According to PBEsol+SOC, the (110) surface of UNi2In (Fm-3m) (4.5 Å film) has a surface energy of 1.5 J/m².
At the HSE12 level, the (110) surface of InGa2Al2N5 (I4mm) (4.3 Å film) (remark: doubtful: it includes the strain energy of another functional's geometry) shows a surface energy of 1.0 J/m².